First-principles data

SrMg₂As₂O₈ [P3̄] / PBEsol (remark: doubtful) / harmonic mean of the directional hole effective masses 7.787 m_0
TiBr₂Cl [Amm2], (100) plane strained biaxially by +0.5% / rev-vdW-DF2 / volume per atom 27.2 A^3/atom